First-principles data

## W$_3$S$_4$Se$_2$ (Cm, No. 8)
PBE results
remark: doubtful: it includes the strain energy of another functional's geometry
formation enthalpy: -0.72 eV atom⁻¹

## CaMn$_2$P$_2$ (11$\bar{2}$0) surface (P$\bar{3}$m1, No. 164), 3.7 Å film
r²SCAN results
magnetic moment: 1.40 μB/atom

## CdSnIBr$_3$ (Cm, No. 8)
LDA results
average volume per atom: 31.2 Å3/atom

## cadmium telluride, thin (110)-oriented layer, about 9 Å thick, with Se for the outermost Te
PBEsol results
CBM depth below vacuum: 4.33 eV

## 4H-silicon carbide (10$\bar{1}$0) surface, 5.4 Å film, hydrogen-capped
PBEsol results
ionization potential: 5.08 eV

## CSi7 (R3m)
PET-OMat-S (machine-learned potential) results
formation enthalpy: 0.21 eV atom⁻¹

## PtPdGe$_2$ (010) surface (Pmn2$_1$, No. 31), 11.4 Å film
r²SCAN results
remark: doubtful: it includes the strain energy of another functional's geometry
surface formation energy: 1.42 J/m²

## Zr2CS MAX phase (P63/mmc), neutral Zr vacancy, 32-atom cell, from the pure elements
LDA results
remark: doubtful: it includes the strain energy of another functional's geometry
E$_f$: 5.45 eV